HfSSe in P2$_1$/m, No. 11, ultrathin sheet, 1 monolayer by rev-vdW-DF2 -> fraction of incident light absorbed by the unsupported film at 589 nm 14.67 %, fraction of incident light absorbed by the unsupported film at 193 nm 14.55 %
scandium tantalate in P2/m, No. 10, ultrathin sheet, 2-layer slab by HISS+SOC -> fraction of incident light absorbed by the unsupported film at 589 nm 0.000 %, fraction of incident light absorbed by the unsupported film at 193 nm 2.276 %
ordered W$_{0.5}$Mo$_{0.5}$STe in Pm, No. 6, ultrathin sheet, 2-layer slab by TASK -> fraction of incident light absorbed by the unsupported film at 589 nm 14.42 %, fraction of incident light absorbed by the unsupported film at 193 nm 24.86 %
ordered W$_{0.5}$Mo$_{0.5}$S$_{0.5}$Te$_{1.5}$ in P2$_1$/m, No. 11, ultrathin sheet, 1 monolayer by HSEsol -> fraction of incident light absorbed by the unsupported film at 589 nm 8.390 %, fraction of incident light absorbed by the unsupported film at 193 nm 14.29 %
LiCaSb (001) in Pnma, No. 62, film thickness 4.1 Å by HSE12 -> fraction of incident light absorbed by the unsupported film at 589 nm 0.562 %, fraction of incident light absorbed by the unsupported film at 193 nm 8.186 %
Mg$_2$NF (001) in I4$_1$/amd, No. 141, film thickness 7.5 Å by HSE06 -> fraction of incident light absorbed by the unsupported film at 589 nm 0.000 %, fraction of incident light absorbed by the unsupported film at 193 nm 6.258 %
PbSnO3 in C2/m, (100) surface, 12.5 Å film by HSE06 -> fraction of incident light absorbed by the unsupported film at 589 nm 0.000 %, fraction of incident light absorbed by the unsupported film at 193 nm 14.26 %
NbO2I in Pnma, sheet, 1 layer by HSE06+D3(BJ) -> fraction of incident light absorbed by the unsupported film at 589 nm 1.446 %, fraction of incident light absorbed by the unsupported film at 193 nm 16.67 %